Calculated properties

a-In–Ga–Zn–O with cation ratio In:Ga:Zn = 3:1:2, In atom (with a share of the trapped electrons; neighbours O at 2.13, 2.17, 2.23 and 2.39 Å; nearest metal Zn at 3.05 Å; 1.87 Å from the defect) at an O vacancy (charge 0; the missing O was bonded to 3 In; nearest metals In at 1.9 Å, In at 1.9 Å, In at 2.3 Å, Zn at 3.5 Å and Zn at 3.5 Å) by r²SCAN (remark: a learned potential made the glass) → number of s electrons gained within the atom's sphere on introducing the defect 0.09
a-In–Ga–Zn–O with cation ratio In:Ga:Zn = 4:1:1, In atom (with a share of the trapped electrons; neighbours O at 2.05, 2.19, 2.28 and 2.47 Å; nearest metal In at 2.89 Å; 5.79 Å from the defect) at interstitial H (charge -1; as a hydroxyl; nearest metals In at 2.6 Å, In at 2.7 Å, In at 2.8 Å, Zn at 3.2 Å and In at 3.2 Å) by r²SCAN (remark: a learned potential made the glass; it may ionize in a larger cell; metals trap two of the electrons, and in HSE06 such forms are almost never as stable as charge +1) → number of s electrons gained within the atom's sphere on introducing the defect 0.16
amorphous In2O3, In atom (with a share of the trapped electrons; neighbours O at 2.16, 2.18, 2.19, 2.25 and 2.53 Å; nearest metal In at 2.85 Å; 3.92 Å from the defect) at interstitial H (charge -1; as a hydroxyl; nearest metals In at 2.6 Å, In at 2.7 Å, In at 2.8 Å, In at 3.5 Å and In at 3.6 Å) by r²SCAN (remark: a learned potential made the glass; the structure isn't a minimum in HSE06; it may ionize in a larger cell; metals trap two of the electrons, and in HSE06 such forms are almost never as stable as charge +1; includes a lasting rearrangement of the glass) → number of s electrons gained within the atom's sphere on introducing the defect 0.05
a-GaZnO (Ga:Zn = 5:1), Ga atom (with a share of the trapped electrons; neighbours O at 1.90, 1.93 and 1.95 Å; nearest metal Ga at 2.41 Å; 3.92 Å from the defect) at interstitial H (charge -1; as a hydroxyl; nearest metals Zn at 2.5 Å, Ga at 2.5 Å, Ga at 2.6 Å, Ga at 2.6 Å and Ga at 2.8 Å) by r²SCAN (remark: a learned potential made the glass; metals trap two of the electrons) → number of s electrons gained within the atom's sphere on introducing the defect 0.10
a-GaZnO (Ga:Zn = 2:1), Ga atom (with a share of the trapped electrons; neighbours O at 1.90, 1.92 and 1.97 Å; nearest metal Ga at 2.52 Å; 4.04 Å from the defect) at interstitial H (charge -1; as a hydroxyl; nearest metals Zn at 2.3 Å, Ga at 2.5 Å, Ga at 3.1 Å, Zn at 3.4 Å and Ga at 3.4 Å) by r²SCAN (remark: a learned potential made the glass; metals trap two of the electrons) → number of s electrons gained within the atom's sphere on introducing the defect 0.12
amorphous In-Ga-Zn oxide (In:Ga:Zn = 3:2:1), In atom (with a share of the trapped electrons; neighbours O at 2.16, 2.22, 2.22 and 2.29 Å; nearest metal Zn at 3.01 Å; 1.89 Å from the defect) at an O vacancy (charge 0; the missing O was bonded to 3 In and 1 Zn; nearest metals In at 1.9 Å, Zn at 1.9 Å, In at 2.1 Å, In at 3.2 Å and Zn at 3.5 Å) by r²SCAN (remark: a learned potential made the glass; it may ionize in a larger cell) → number of s electrons gained within the atom's sphere on introducing the defect 0.11
a-In–Ga–Zn–O with cation ratio In:Ga:Zn = 1:3:2, In atom (with a share of the trapped electrons; neighbours O at 2.06, 2.24 and 2.30 Å; nearest metal In at 2.91 Å; 1.34 Å from the defect) at an O vacancy (charge 0; the missing O was bonded to 2 In and 1 Ga; nearest metals In at 1.3 Å, In at 1.8 Å, Ga at 2.9 Å, Zn at 3.3 Å and Zn at 3.5 Å) by r²SCAN (remark: a learned potential made the glass) → number of s electrons gained within the atom's sphere on introducing the defect 0.17
amorphous In-Ga-Zn oxide (In:Ga:Zn = 3:1:1), In atom (with a share of the trapped electrons; neighbours O at 2.03, 2.26 and 2.30 Å; nearest metal Ga at 2.66 Å; 1.45 Å from the defect) at an O vacancy (charge 0; the missing O was bonded to 2 In and 1 Ga; nearest metals In at 1.4 Å, Ga at 1.8 Å, In at 2.9 Å, In at 3.3 Å and Zn at 3.5 Å) by r²SCAN (remark: a learned potential made the glass; includes a lasting rearrangement of the glass) → number of s electrons gained within the atom's sphere on introducing the defect 0.20